Calculated properties

derived from HSE06 and from an estimate of the branch point (r2SCAN+rVV10) predicts that MgAl2Te4 (space group Fd-3m) has a shifted BPE referenced to the bottom of the conduction band of -0.26 eV.